RPBE at r2SCAN's lattice gives a H_i-V_Ti pair in rutile TiO2 (charge -3, Cs symmetry) (remark: the perfect host has unstable modes in r2SCAN) a H–O bond length at the defect of 0.978 Å and a H···A distance (A = nearest acceptor faced by the defect H, here O) of 2.135 Å.
HSE06 at r2SCAN's lattice predicts that a H_i-Zn_Sn pair in rutile SnO2 (P42/mnm) (charge -1, C1 symmetry) has a H–O bond length at the defect of 0.978 Å and a H···A distance (A = nearest acceptor faced by the defect H, here O) of 1.963 Å.
HSE06 at r2SCAN's lattice gives a H_i-V_O pair in alpha-quartz GeO2 (charge -1, C2 symmetry) (remark: the structure may be metastable in r2SCAN) a H–O bond length at the defect of 0.964 Å and a H···A distance (A = nearest acceptor faced by the defect H, here O) of 2.058 Å.